| compound | case | functional | Wiberg bond order (WBO) of the germanium–oxygen bond to the leaving group | intrinsic atomic orbital (IAO) charge on the Ge center [e] | leaving-oxygen IAO charge [e] | Wiberg bond order of the Ge–O bond being formed |
|---|---|---|---|---|---|---|
| first transition state in the aqueous cleavage of the Ge-O bond of GeH(GeH3)2-OH (a cluster model of germanium) by water | 3 further explicit waters, in pure water, associative path; at this point: Ge-O forms and 2 H transfers | ωB97M-V/SMD//B3LYP-D4 | 0.39 | 0.51 | -0.72 | 0.26 |